Calculations on an O atom (bonded to 1 In and 2 Ga; 2.81 Å from the defect) at an O vacancy (charge 0; the missing O was bonded to 3 Ga; nearest metals Ga at 1.5 Å, Ga at 1.6 Å, Ga at 2.6 Å, Ga at 3.5 Å and Zn at 3.5 Å) in a-InGaZnO (In:Ga:Zn = 1:4:1) with HSE06 on r²SCAN geometries (remark: such values missed their lab check; a learned potential made the glass) yield a quadrupole coupling C_Q of ¹⁷O of 5.43 MHz.
Calculations on an O atom (bonded to 1 Ga and 3 Zn; 2.80 Å from the defect) at an O vacancy holding one H (charge +1; as H on metal; the missing O was bonded to 1 Ga and 3 Zn; nearest metals Ga at 1.7 Å, Zn at 2.0 Å, Zn at 2.3 Å, Zn at 2.4 Å and Zn at 3.4 Å) in a-Ga-Zn-O (cation ratio Ga:Zn = 1:5) with HSE06 on r²SCAN geometries (remark: such values missed their lab check; a learned potential made the glass) yield a quadrupole coupling C_Q of ¹⁷O of 2.01 MHz.
Calculations on an O atom (bonded to 1 In and 2 Ga; 2.78 Å from the defect) at an O vacancy holding one H (charge +1; as H on metal; the missing O was bonded to 3 In and 1 Ga; nearest metals Ga at 1.9 Å, In at 2.3 Å, In at 2.6 Å, In at 2.7 Å and Ga at 3.6 Å) in amorphous In-Ga oxide (In:Ga = 1:1) with LAK on r²SCAN geometries (remark: such values missed their lab check; a learned potential made the glass) yield a quadrupole coupling C_Q of ¹⁷O of 5.87 MHz.
Calculations on an O atom (bonded to 2 In and 1 Zn at 1.88 to 2.10 Å) in a-InGaZnO (In:Ga:Zn = 4:1:1) (quenched structure 5, no defects) with r2SCAN (remark: such values missed their lab check; a learned potential made the glass) yield a quadrupole coupling C_Q of ¹⁷O of 6.16 MHz and a field-gradient asymmetry η of 0.52.
Calculations on an O atom (bonded to 3 In and 1 Ga; 3.81 Å from the defect) at an O vacancy (charge +2; the missing O was bonded to 4 In; nearest metals In at 1.8 Å, In at 2.3 Å, In at 2.5 Å, In at 2.8 Å and Ga at 3.5 Å) in amorphous In-Ga oxide (In:Ga = 2:1) with r2SCAN (remark: such values missed their lab check; a learned potential made the glass; includes a lasting rearrangement of the glass; the sign means little, as η is near 1) yield a quadrupole coupling C_Q of ¹⁷O of -2.45 MHz and a field-gradient asymmetry η of 0.97.
Calculations on an O atom (bonded to 2 Ga and 1 Zn; 2.02 Å from the defect) at an O vacancy holding two H (charge +2; as one H on metal and a hydroxyl; the missing O was bonded to 2 Ga and 1 Zn; nearest metals Ga at 1.9 Å, Ga at 1.9 Å, Ga at 3.5 Å, Zn at 3.8 Å and Ga at 3.8 Å) in a-Ga-Zn-O (cation ratio Ga:Zn = 1:1) with r2SCAN (remark: such values missed their lab check; a learned potential made the glass; includes a lasting rearrangement of the glass) yield a quadrupole coupling C_Q of ¹⁷O of 3.81 MHz and a field-gradient asymmetry η of 0.38.
Calculations on an O atom (bonded to 1 In, 1 Ga and 2 Zn; 3.14 Å from the defect) at an O vacancy with one H 2.7 Å away (charge -1; as H on metal; the missing O was bonded to 2 In and 1 Zn; the metals nearest to the vacant site are Zn at 1.7 Å, In at 1.7 Å, In at 2.3 Å, Zn at 3.2 Å and In at 3.3 Å) in amorphous InGaZnO4 of low density (5.53 g/cm³) with HSE06 on r²SCAN geometries (remark: such values missed their lab check; a learned potential made the glass; metals trap two of the electrons, and in HSE06 such forms are almost never as stable as charge +1; the sign means little, as η is near 1) yield a quadrupole coupling C_Q of ¹⁷O of 4.25 MHz.
Calculations on an O atom (bonded to 3 In and 1 Ga; 3.32 Å from the defect) at interstitial H (charge +1; as a hydroxyl; nearest metals Zn at 2.5 Å, In at 2.5 Å, In at 2.8 Å, In at 2.9 Å and Ga at 2.9 Å) in amorphous In-Ga-Zn oxide (In:Ga:Zn = 3:1:2) with HSE06 on r²SCAN geometries (remark: such values missed their lab check; a learned potential made the glass) yield a quadrupole coupling C_Q of ¹⁷O of 3.44 MHz.